Computed values

amorphous-phase InGaZnO4, In atom (bonded to 5 O; 3.91 Å from the defect) at interstitial H (charge -1; as a hydroxyl; nearest metals Zn at 2.2 Å, Ga at 2.2 Å, Ga at 2.6 Å, Zn at 2.8 Å and In at 3.1 Å) by HSE06 on r2SCAN geometries (remark: such values missed their lab check, which had only other elements; a learned potential made the glass; metals trap two of the electrons, and in HSE06 such forms are almost never as stable as charge +1; includes a lasting rearrangement of the glass) → nuclear quadrupole interaction constant C_Q(¹¹⁵In) -206 MHz